Simulation summary

CrNbTaBa3O9 (space group P3m1, no. 156); PBEsol (remark: doubtful: the cell and its end members may not have kept one structure); Ba3Ta2CrO9–Ba3Nb2CrO9 mixing energy (P-3m1 endmembers as reference): -2.170 meV per atom
GeSi13C2 (space group Cm), neutral O interstitial, 32-atom cell, from the pure elements; HSE06 (remark: doubtful: it includes the strain energy of another functional's geometry); formation energy: -3.08 eV
NiCo5Mn6(001) slab (space group Immm, no. 71), 18.0 Å slab; r2SCAN+rVV10; surface energy: 2.79 J/m^2
Y6AsSe5 (space group C2/m, no. 12); PBEsol; wavenumber of the lowest-lying optical phonon at the Brillouin zone centre (negative if imaginary): 73.77 1/cm